When a neutral carbon-on-gallium antisite (CGa) in Ti$_{6}$Ga$_{2}$C (P$\bar{6}$2m, hexagonal) (27-atom cell, from the pure elements) is calculated with SOGGA11 (remark: doubtful: it includes the strain energy of another functional's geometry), the formation energy is 0.51 eV. When lead-site tin (SnPb) in FrPbF$_{3}$ (R3c, rhombohedral) (1 in 6) is calculated with hybrid DFT (HSE06), the calculated widest gap near the Fermi level is 4.406 eV and the calculated gap between filled and empty levels is 4.406 eV. When In$_{2}$Te$_{3}$ (Cm, monoclinic) is calculated with M11, the calculated widest gap near the Fermi level is 5.279 eV and the calculated gap between filled and empty levels is 5.279 eV. Experimentally, In2Te3 (F-43m) has a band gap of 1.2 eV. When Ru$_{4}$Co$_{3}$NiAl$_{8}$ (I4/mmm, tetragonal) is calculated with r2SCAN-L (remark: doubtful: it includes the strain energy of another functional's geometry), the energy of mixing from RuCoAl2 and RuNiAl2 in the P4/mmm structure is -5.116 meV/atom. We ran DFT (r2SCAN) on a free-standing 2D crystal of Bi$_{3}$S$_{4}$ (R$\bar{3}$m, rhombohedral) (1 layer) (remark: doubtful) and found that its work function is 4.79 eV. We ran hybrid DFT (HSE06) on a neutral Ni vacancy (13-fold site) in Ni6BSi2 (P31m) (27-atom cell) and found that its density of states within about 0.4 eV of the Fermi level is 0.285 states/eV per atom. When the (10-10) surface of Ti6ZnTe2 (P-62m) (18.3 Å film) is calculated with r2SCAN+rVV10+SOC, the density of states within about 0.2 eV of the Fermi level is 0.956 states/eV per atom. When Si6C5Ge (C222) is calculated with GW (G0W0 from HSE06), the calculated widest gap near the Fermi level is 1.064 eV and the calculated gap between filled and empty levels is 1.064 eV. When Pt$_{2}$AuAg$_{8}$ (001) (C2/m, monoclinic) (18.3 Å film) is calculated with DFT (PBEsol), the calculated band gap is 0.00 eV. We ran DFT (r2SCAN) on phosphorus-site arsenic (AsP) (next to 3 Ca and 4 Zn) in Ca$_{2}$Zn$_{2}$P$_{3}$ (P$\bar{1}$, triclinic) (1 in 12) and found that its lattice constant a is 4.051 Å, its lattice constant b is 7.876 Å, its lattice constant c is 9.347 Å, its mean distance from the doped site to its 7 nearest neighbours is 2.695 Å and its change in volume per atom is 0.771 %. We ran DFT (r2SCAN) on platinum-site iron (FePt) in fluorite-type PtAl$_{2}$ (1 in 16) and found that its density of states within about 0.4 eV of the Fermi level is 0.388 states/eV per atom, its spin polarisation near the Fermi level is -4.12 % and its largest spin moment on one atom is 2.092 μB. When Cs$_{2}$SnHg$_{2}$Te$_{4}$ (010) (C2/m, monoclinic) (9.4 Å film) is calculated with vdW-DF3-opt2, the ionization energy is 4.12 eV. When the (100) surface of Ti3Ge (Cmcm) (9.0 Å film) is calculated with HSE12s, the calculated band gap is 0.00 eV. We ran BEEF-vdW on oxygen-site nitrogen (NO) (site 4 of 5) in LiHFeAsO$_{5}$ (P$\bar{1}$, triclinic) (1 in 20) (remark: not the ground state; doubtful: it includes the strain energy of another functional's geometry) and found that its substitution energy is 4.15 eV. We ran DFT (r2SCAN) on LaCoGe$_{2}$ (001) (Cmcm, orthorhombic) (10.5 Å film) and found that its calculated band gap is 0.00 eV. We ran DFT (PBEsol) on InGa$_{2}$AsSb$_{2}$ (Cm, monoclinic) and found that its formation energy is -0.14 eV/atom. We ran SevenNet-0 (machine-learned potential) on CaY$_{2}$O$_{2}$ (100) (I4/mmm, tetragonal) (5.8 Å film) and found that its surface energy is 0.55 J/m2. When the (10-11) surface of Au4InGa2 (R-3m) (7.3 Å film) is calculated with DFT (r2SCAN), the work function is 4.60 eV. When Re$_{2}$SeTe$_{3}$ (P$\bar{1}$, triclinic) is calculated with BEEF-vdW, the mean electron effective mass is 1.22 m_e. When InGeO$_{3}$ (10$\bar{1}$0) (P$\bar{3}$1m, trigonal) (4.6 Å film) is calculated with hybrid DFT (HSE06), the mean distance to the nearest neighbour is 1.839 Å, the distance between the film's outermost nuclei is 2.985 Å and the shortest distance between two atoms is 1.788 Å. We ran hybrid DFT (HSE06) on Nb$_{2}$Mn$_{3}$Al (P6$_{3}$/mmc, hexagonal) and found that its net magnetic moment is 1.40 μB/atom. When a neutral aluminum-site vacancy (VAl) (next to 8 Al and 2 Ru) in YRuAl$_{11}$ (P$\bar{1}$, triclinic) (26-atom cell) is calculated with DFT (r2SCAN), the mean outward shift of the defect site's first shell of neighbours is -0.081 Å and the largest shift of a host atom is 0.178 Å. When Ta$_{9}$As$_{2}$Te$_{16}$ (P1, triclinic) (far pair) is calculated with rev-vdW-DF2, the density of states within about 0.4 eV of the Fermi level is 0.427 states/eV per atom. We ran DFT (PBEsol) on Nb4Ru5Co (C2/m) and found that its elastic Debye temperature is 411.7 K. We ran DFT (PBEsol) on a neutral hafnium-on-magnesium antisite (HfMg) (site 1 of 3) in Mg$_{5}$HfAu$_{6}$ (P$\bar{1}$, triclinic) (24-atom cell) and found that its density of states within about 0.4 eV of the Fermi level is 0.417 states/eV per atom. We ran DFT (PBEsol) on AlNbO$_{4}$ (P2, monoclinic) and found that its formation energy is -2.71 eV/atom. When a neutral copper interstitial defect (Cu$_{\mathrm{i}}$) in LaCrF$_{6}$ (Fm$\bar{3}$m, cubic) (32-atom cell) is calculated with BEEF-vdW (remark: doubtful), the calculated widest gap near the Fermi level is 0.808 eV. We ran hybrid DFT (HSE06) on Mg$_{3}$HgTeSe$_{3}$ (R3m, rhombohedral) and found that its shear modulus (Hill average) is 16.12 GPa, its Young's modulus (Hill average) is 43.30 GPa, its energy of mixing from Mg3HgTe4 and Mg3HgSe4 in the P-43m structure is 13.33 meV/atom, its Poisson's ratio (Hill average) is 0.343, its longitudinal speed of sound in a polycrystal is 3.822 km/s and its transverse speed of sound in a polycrystal is 1.868 km/s. We ran hybrid DFT (HSE06) on the (100) surface of RhPt8Pd2 (C2/m) (20.3 Å film) (remark: doubtful: it includes the strain energy of another functional's geometry) and found that its surface energy is 1.77 J/m2. We ran r2SCAN+rVV10 on titanium-site strontium (SrTi) in Heusler TiCo$_{2}$Al (Fm$\bar{3}$m, cubic) (1 in 8) and found that its density of states within about 0.4 eV of the Fermi level is 0.400 states/eV per atom, its spin polarisation near the Fermi level is 68.79 %, its net spin moment of the cell is 6.003 μB and its largest spin moment on one atom is 0.724 μB. When La$_{2}$In (010) (Pnma, orthorhombic) (5.5 Å film) is calculated with DFT (r2SCAN), the surface energy is 0.74 J/m2. We ran MACE-MPA-0 (machine-learned potential) on TiV (P4/nmm, tetragonal) and found that its bulk modulus is 105 GPa.